Task: estimate the r2SCAN+rVV10 result for the (001) TlTaS₃ surface (space group Pnma).
Answer: surface energy σ 0.30 J m-2

Q: What does r2SCAN+rVV10 give for the (01-12) surface of Pb3SbTe2 (space group P-3m1)?
A: The surface energy σ is 0.35 J m-2.

Q: What does r2SCAN+rVV10 give for the (112̄3) LiGa₃SnP₄ surface (space group R3m)?
A: The surface energy σ is 0.96 J m-2.

Q: What does PBEsol give for the (010) surface of Na7Au9S8 (space group C2) (remark: perhaps lowered by a distortion)?
A: The surface energy σ is 0.39 J m-2.

Q: What does r²SCAN give for the (001) Zr₄O₅N₂ surface (space group P1)?
A: The surface energy σ is 1.21 J m-2.

Q: What does r²SCAN give for the (110) surface of Mg4Si6O6N6Te (space group P-43m)?
A: The surface energy σ is 1.60 J m-2.

Q: What does r²SCAN give for the (111) Ir₆Zn₂B surface (space group Fm3̄m)?
A: The surface energy σ is 2.10 J m-2.

Q: What does r²SCAN give for the (113) Mn₆AlSi surface (space group P4/mmm)?
A: The surface energy σ is 1.99 J m-2.